Simulation summary

At the PET-MAD-S 1.6+D3(BJ) (machine-learned potential) level, monoclinic C22 I14 (No. 12) (remark: without LO-TO splitting) shows a highest zone-center phonon frequency of 2008 cm⁻¹. At the MACE-MPA-0 (machine-learned potential) level, monoclinic Au1 Ca2 Ge2 (No. 12) (remark: without LO-TO splitting) shows a highest zone-center phonon frequency of 206 cm⁻¹. At the HSE level, rhombohedral Ag3 Ca2 Ga1 (No. 166) (remark: without LO-TO splitting) shows a highest zone-center phonon frequency of 191 cm⁻¹. At the GGA-PBEsol level, NbPt2 (Fd-3m) (remark: without LO-TO splitting) shows a highest zone-center phonon frequency of 308 cm⁻¹. According to EAM (force field), trigonal Co1 Ni2 (No. 164) (remark: without LO-TO splitting) has a highest zone-center phonon frequency of 278 cm⁻¹. At the MACE-MPA-0 (machine-learned potential) level, cubic Ba3 In1 O1 (No. 221) (remark: without LO-TO splitting) shows a highest zone-center phonon frequency of 114 cm⁻¹. At the GGA-PBEsol level, trigonal As6 B3 Ga2 In1 (No. 156) (remark: without LO-TO splitting) shows a highest zone-center phonon frequency of 639 cm⁻¹. At the PET-MAD-S 1.6 (machine-learned potential) level, hexagonal Ag1 Al3 Cd1 Cu1 Y3 (No. 174) (remark: without LO-TO splitting) shows a highest zone-center phonon frequency of 287 cm⁻¹. At the rVV10 level, tetragonal C6H8FNTe2 (No. 76) (remark: without LO-TO splitting) shows a highest zone-center phonon frequency of 3264 cm⁻¹. According to PET-OMAD-S (machine-learned potential), rhombohedral Hg1 Mg1 Pt3 Si1 (No. 160) (remark: without LO-TO splitting) has a highest zone-center phonon frequency of 344 cm⁻¹. At the r²SCAN level, SiSn (P-3m1) (remark: without LO-TO splitting) shows a highest zone-center phonon frequency of 458 cm⁻¹. At the GGA-PBEsol level, orthorhombic Hg1 Mg2 Se1 Te2 (No. 21) (remark: without LO-TO splitting) shows a highest zone-center phonon frequency of 288 cm⁻¹.